SrNi2As2O8 in R-3, neutral Ni vacancy, 52-atom cell
functional: r2SCAN meta-GGA
average displacement of first-nearest-neighbor atoms away from the defect site: 0.153 Å
displacement d_max of the most displaced host atom: 0.287 Å